Computed values

| compound | space group | system | theory | remark | result |
|---|---|---|---|---|---|
| tungsten molybdenum silicide (W$_{2}$MoSi$_{6}$) | C2/m, no. 12 | (100) surface plane, 15.7 Å slab | DFT-PBEsol | - | electronic density of states near the Fermi level (within about 0.2 eV) 0.338 states/eV per atom |
| WMoSe$_{3}$Te | Pmn2$_{1}$, no. 31 | ultrathin sheet, 2L | rev-vdW-DF2 | doubtful | valence band maximum below the vacuum level 5.50 eV |